Task: estimate the r2SCAN meta-GGA result for diamond(111) covered by Mo.
Answer: γ_int 3.44 J/m2

Task: estimate the r2SCAN meta-GGA result for Ga2AsSb(001) covered by ZrN.
Answer: γ_int 1.28 J/m2

Q: What does r2SCAN meta-GGA give for 4H-SiC(0001) covered by LaOs2?
A: The γ_int is 1.09 J/m2.

Task: estimate the r2SCAN meta-GGA result for Gd3Si5 on Si(001), with segregated Sr.
Answer: γ_int 0.78 J/m2

Q: What does r2SCAN meta-GGA give for ZnO(000-1) covered by Hf2Cu?
A: The γ_int is -4.23 J/m2.

Q: What does r2SCAN meta-GGA give for NbH2 on 4H-SiC(000-1)?
A: The γ_int is 1.26 J/m2.

Q: What does r2SCAN meta-GGA give for VPd3 on BAs(001)?
A: The γ_int is 0.84 J/m2.

Task: estimate the r2SCAN meta-GGA result for α-Ga2O3(0001) covered by WN.
Answer: γ_int -1.33 J/m2

Q: What does r2SCAN meta-GGA give for Si(001) covered by YSi, with S segregation?
A: The γ_int is 0.44 J/m2.

Q: What does r2SCAN meta-GGA give for 3C-SiC(110) covered by TiS?
A: The γ_int is 2.73 J/m2.

Q: What does r2SCAN meta-GGA give for GaN(10-10) covered by Pd?
A: The γ_int is 0.96 J/m2.

Task: estimate the r2SCAN meta-GGA result for β-Ga2O3(100) covered by LaZn.
Answer: γ_int -4.12 J/m2

Task: estimate the r2SCAN meta-GGA result for Ni2Si on AlP(110).
Answer: γ_int 1.31 J/m2

Task: estimate the r2SCAN meta-GGA result for F-terminated diamond(111) covered by Y2C.
Answer: γ_int -7.10 J/m2

Q: What does r2SCAN meta-GGA give for Er5Ga3 on ZnO(0001)?
A: The γ_int is -5.53 J/m2.

Q: What does r2SCAN meta-GGA give for Ti2AlC on Si(111)?
A: The γ_int is -0.11 J/m2.

Task: estimate the r2SCAN meta-GGA result for 4H-SiC(000-1) covered by Nb2Se3.
Answer: γ_int 2.05 J/m2

Task: estimate the r2SCAN meta-GGA result for Si(111) covered by Ir2Si, with Sb segregation.
Answer: γ_int 0.02 J/m2

Q: What does r2SCAN meta-GGA give for YRh5 on GaAs(001)?
A: The γ_int is -0.77 J/m2.

Task: estimate the r2SCAN meta-GGA result for Hf5Si3 on Si(111), with segregated Zn.
Answer: γ_int 1.08 J/m2

Task: estimate the r2SCAN meta-GGA result for diamond(001) covered by ReSi.
Answer: γ_int 3.84 J/m2

Task: estimate the r2SCAN meta-GGA result for AlGaAs2(001) covered by VNi3.
Answer: γ_int 1.05 J/m2

Q: What does r2SCAN meta-GGA give for 3C-SiC(001) covered by VRh?
A: The γ_int is 1.29 J/m2.

Task: estimate the r2SCAN meta-GGA result for CdS(0001) covered by Sn.
Answer: γ_int 0.37 J/m2